First-principles data

- Cu (Fm-3m), substitutional-interstitial Ir-H pair (Ir on the Cu site), 108-site supercell, 3.20 Å apart, sharing 3 host neighbours, H beside 6 Cu: r²SCAN (remark: not checked against measurements) binding energy (positive if they attract) -0.063 eV
- h-BN monolayer, free-standing, with a 21.8° tilt grain boundary of 5- and 7-membered rings with like-atom N-N bonds, and one Zr atom: RPBE on r²SCAN+rVV10 geometries (remark: the same calculation in r2SCAN+rVV10 missed its lab check) binding energy (at its deepest site, against the free atom, positive if bound) 4.35 eV, energy relative to an adatom on the pristine sheet (at its deepest site) -3.89 eV
- Mo (Im-3m), substitutional-interstitial Ru-H pair (Ru on the Mo site), 108-site supercell, 3.61 Å apart, sharing 1 host neighbour, H beside 4 Mo: RPBE on rescaled r²SCAN geometries (remark: not checked against measurements) binding energy (positive if they attract) 0.002 eV
- 1H-MoTe<sub>2</sub> monolayer, free-standing, with one top-side Te point vacancy and one Pb atom: r²SCAN+rVV10 (remark: this method missed its lab check) binding energy (at its deepest site, against the free atom, positive if bound) 3.68 eV, energy relative to the free atom (at the transition state for passing through) 0.64 eV, energy relative to bulk Pb (at its deepest site) -0.58 eV, energy relative to bulk Pb (at the transition state for passing through) 3.74 eV, energy relative to an adatom on the pristine sheet (at its deepest site) -2.55 eV, energy relative to an adatom on the pristine sheet (at the transition state for passing through) 1.77 eV
- Co (Fm-3m), Cu-C pair (Cu on Co's site and interstitial C), 108-site supercell, 3.04 Å apart, sharing 3 host neighbours, C beside 6 Co: PBEsol on rescaled r²SCAN geometries (remark: not checked against measurements) binding energy (positive if they attract) 0.047 eV
- nickel silicide NiSi (Pnma), arsenic–oxygen pair, where arsenic replaces silicon and oxygen is displaced from the center of a vacant nickel site,, MnP type structure, 96-site supercell, 4.59 Å apart, on lattice sites 3.48 Å apart, sharing no host neighbours, O beside 3 Si: r²SCAN (remark: not checked against measurements; may include binding to the vacancy beside O) binding energy (positive if they attract) -0.023 eV
- Ni-Al compound NiAl (Pm-3m), Cu_Ni–O_Ni pair (with O off-center), CsCl type structure, 108-site supercell, 3.12 Å apart, on lattice sites 2.86 Å apart, sharing 2 host neighbours, O beside 4 Al and 1 Ni: r²SCAN (remark: not checked against measurements; may include binding to the vacancy beside O) binding energy (positive if they attract) -0.077 eV
- Pb single atom on a free-standing 1H-WS<sub>2</sub> monolayer with a single O-for-S substitution in the top S layer: RPBE on r²SCAN+rVV10 geometries (remark: the same calculation in r2SCAN+rVV10 missed its lab check) binding energy (at its deepest site, against the free atom, positive if bound) 0.31 eV, energy relative to the free atom (at the transition state for passing through) 8.36 eV, energy relative to an adatom on the pristine sheet (at its deepest site) 0.12 eV, energy relative to an adatom on the pristine sheet (at the transition state for passing through) 8.79 eV
- single Hf atom on suspended h-BN monolayer with a tetravacancy centred on one N whose 6 edge atoms are substituted by O: rev-vdW-DF2 on r²SCAN+rVV10 geometries (remark: the same calculation in r2SCAN+rVV10 missed its lab check) binding energy (at its deepest site, against the free atom, positive if bound) 1.37 eV, energy relative to the free atom (at the transition state for passing through) -0.96 eV, energy relative to an adatom on the pristine sheet (at its deepest site) -0.60 eV, energy relative to an adatom on the pristine sheet (at the transition state for passing through) -0.19 eV
- one Br atom on free-standing monolayer h-BN with a six-atom pore (one ring) whose 6 edge atoms are each terminated by one H: HSE06-D3(BJ) on r²SCAN+rVV10 geometries (remark: barely checked against measurements) binding energy (at its deepest site, against the free atom, positive if bound) 0.48 eV, energy relative to ½ Br2 (at its deepest site) 0.67 eV, energy relative to an adatom on the pristine sheet (at its deepest site) -0.06 eV
- one In atom on free-standing monolayer 1H-MoS2 with two S vacancies, one in each face and as close as they can be, at 4% biaxial tension: RPBE on r²SCAN+rVV10 geometries (remark: the same calculation in r2SCAN+rVV10 missed its lab check) binding energy (at its deepest site, against the free atom, positive if bound) 2.00 eV, energy relative to an adatom on the pristine sheet (at its deepest site) -0.73 eV
- Hf adatom on free-standing 1L 1H-WSe<sub>2</sub> with a V_W + 3V_Se defect complex of adjacent sites, cut from the upper face: r²SCAN+rVV10 (remark: this method missed its lab check) binding energy (at its deepest site, against the free atom, positive if bound) 8.47 eV, energy relative to bulk Hf (at its deepest site) -1.78 eV, energy relative to an adatom on the pristine sheet (at its deepest site) -6.69 eV
- single Sr atom on freestanding 1H-phase MoSe<sub>2</sub> monolayer with two Se vacancies on opposite faces at nearest sites: rev-vdW-DF2 on r²SCAN+rVV10 geometries (remark: the same calculation in r2SCAN+rVV10 missed its lab check) binding energy (at its deepest site, against the free atom, positive if bound) 3.14 eV, energy relative to the free atom (at the transition state for passing through) 1.35 eV, energy relative to an adatom on the pristine sheet (at its deepest site) -2.14 eV, energy relative to an adatom on the pristine sheet (at the transition state for passing through) 2.35 eV
- Ru (P63/mmc), Si-O pair (Si on Ru's site and interstitial O), 96-site supercell, 3.19 Å apart, sharing 2 host neighbours, O beside 4 Ru: PBEsol on rescaled r²SCAN geometries (remark: not checked against measurements; may not be converged with the k-mesh) binding energy (positive if they attract) -0.025 eV
- Cu-Al compound CuAl<sub>2</sub> (I4/mcm), substitutional-interstitial Ru-N pair (Ru on the Cu site), θ phase structure, 96-site supercell: PBEsol on rescaled r²SCAN geometries (remark: not checked against measurements) binding energy (of the most stable configuration found, positive if they attract) 0.093 eV
- one Si atom on free-standing single-layer 1H-MoS<sub>2</sub> with an opposite-face S divacancy of minimal separation: HSE06-D3(BJ) on r²SCAN+rVV10 geometries (remark: barely checked against measurements) binding energy (at its deepest site, against the free atom, positive if bound) 4.93 eV
- Cs adatom on a free-standing 1T-HfS<sub>2</sub> monolayer containing a single top-layer S vacancy: r²SCAN+rVV10 (remark: this method missed its lab check) binding energy (at its deepest site, against the free atom, positive if bound) 2.89 eV, energy relative to bulk Cs (at its deepest site) -2.12 eV, energy relative to an adatom on the pristine sheet (at its deepest site) 0.11 eV
- Ru-Al compound RuAl (Pm-3m), C-H interstitial pair, CsCl type structure, 108-site supercell, 2.37 Å apart, sharing 2 host neighbours, C beside 2 Al and 4 Ru, H beside 2 Ru and 2 Al: RPBE on rescaled r²SCAN geometries (remark: not checked against measurements) binding energy (positive if they attract) -0.024 eV
- Al (Fm-3m), pair of off-center substitutional F atoms on Al sites, 108-site supercell, 2.28 Å apart, on lattice sites 4.88 Å apart, sharing 2 host neighbours, each F beside 3 Al: RPBE on rescaled r²SCAN geometries (remark: the same calculation in r2SCAN missed its lab check on indium's pairs in Cu and Ag; may include binding to the vacancy beside F; the interaction reaches far, so further shells and periodic images may matter) binding energy (positive if they attract) 0.294 eV
- one Mn atom adsorbed on 2% biaxially tensile-strained free-standing pristine graphene: r²SCAN+rVV10 (remark: this method missed its lab check; may not be converged) binding energy (at its deepest site, against the free atom, positive if bound) 0.58 eV, energy relative to the free atom (at the transition state for passing through) 7.07 eV, energy relative to bulk Mn (at its deepest site) 2.87 eV, energy relative to bulk Mn (at the transition state for passing through) 10.53 eV
- one Bi atom on free-standing pristine monolayer 1T-SnS2: rev-vdW-DF2 on r²SCAN+rVV10 geometries (remark: the same calculation in r2SCAN+rVV10 missed its lab check; may not be converged; a lower state that displaces an atom of the sheet isn't counted) binding energy (at its deepest site, against the free atom, positive if bound) 1.42 eV
- one Cl atom on a free-standing trigonal prismatic (1H) WS<sub>2</sub> monolayer with one top-plane S atom removed: HSE06-D3(BJ) on r²SCAN+rVV10 geometries (remark: barely checked against measurements) binding energy (at its deepest site, against the free atom, positive if bound) 3.14 eV, energy relative to ½ Cl2 (at its deepest site) -1.83 eV, energy relative to an adatom on the pristine sheet (at its deepest site) -2.38 eV
- one Y atom on free-standing monolayer 1H-MoSe2 with O in place of one Se of the upper face: r²SCAN+rVV10 (remark: this method missed its lab check) binding energy (at its deepest site, against the free atom, positive if bound) 3.66 eV, energy relative to the free atom (at the transition state for passing through) -0.93 eV, energy relative to bulk Y (at its deepest site) 0.67 eV, energy relative to bulk Y (at the transition state for passing through) 3.40 eV, energy relative to an adatom on the pristine sheet (at its deepest site) -1.50 eV, energy relative to an adatom on the pristine sheet (at the transition state for passing through) 1.23 eV
- one V atom on a free-standing pristine PtSe<sub>2</sub> monolayer with the octahedral 1T structure: rev-vdW-DF2 on r²SCAN+rVV10 geometries (remark: the same calculation in r2SCAN+rVV10 missed its lab check; at its deepest site the atom has taken the place of one Pt, which it pushed off) binding energy (at its deepest site, against the free atom, positive if bound) 4.52 eV
- Nb adatom on a free-standing 1T-TiS<sub>2</sub> monolayer containing a single top-layer S vacancy: rev-vdW-DF2 on r²SCAN+rVV10 geometries (remark: the same calculation in r2SCAN+rVV10 missed its lab check; a lower state that displaces an atom of the sheet isn't counted; a site away from the opening is lower) binding energy (at its deepest site, against the free atom, positive if bound) 6.21 eV, energy relative to an adatom on the pristine sheet (at its deepest site) 0.13 eV
- one Sn atom on free-standing pristine monolayer 1T-PtSe2: r²SCAN+rVV10 (remark: this method missed its lab check; may not be converged; at its deepest site the atom has taken the place of one Pt, which it pushed off) binding energy (at its deepest site, against the free atom, positive if bound) 2.32 eV, energy relative to bulk Sn (at its deepest site) 1.07 eV
- 1H-MoTe<sub>2</sub> monolayer, free-standing, with one top-side Te point vacancy and one Zn atom: rev-vdW-DF2 on r²SCAN+rVV10 geometries (remark: the same calculation in r2SCAN+rVV10 missed its lab check) binding energy (at its deepest site, against the free atom, positive if bound) 1.24 eV, energy relative to the free atom (at the transition state for passing through) 1.53 eV, energy relative to an adatom on the pristine sheet (at its deepest site) -1.10 eV, energy relative to an adatom on the pristine sheet (at the transition state for passing through) 1.67 eV
- W (Im-3m), C-O pair (interstitial C and interstitial O), 108-site supercell, 3.63 Å apart, sharing 1 host neighbour, C beside 6 W, O beside 4 W: PBEsol on rescaled r²SCAN geometries (remark: not checked against measurements; the interaction reaches far, so further shells and periodic images may matter) binding energy (positive if they attract) 0.292 eV
- lone Si atom on unsupported graphene having a 21.8° tilt boundary of pentagon-heptagon defects: HSE06-D3(BJ) on r²SCAN+rVV10 geometries (remark: barely checked against measurements; a lower site may be missing) binding energy (at its deepest site, against the free atom, positive if bound) 1.64 eV, energy relative to an adatom on the pristine sheet (at its deepest site) -1.10 eV
- Nb (Im-3m), Ta-O pair (Ta on Nb's site and interstitial O), 108-site supercell: PBEsol on rescaled r²SCAN geometries (remark: not checked against measurements) binding energy (of the most stable configuration found, positive if they attract) 0.051 eV
- one Ga atom on free-standing monolayer 1H-MoSe2 with one Mo vacancy: rev-vdW-DF2 on r²SCAN+rVV10 geometries (remark: the same calculation in r2SCAN+rVV10 missed its lab check) binding energy (at its deepest site, against the free atom, positive if bound) 4.49 eV, energy relative to an adatom on the pristine sheet (at its deepest site) -3.37 eV
- Rh (Fm-3m), C-N interstitial pair, 108-site supercell, 4.67 Å apart, sharing no host neighbours, C beside 6 Rh, N beside 6 Rh: RPBE on rescaled r²SCAN geometries (remark: not checked against measurements) binding energy (positive if they attract) -0.017 eV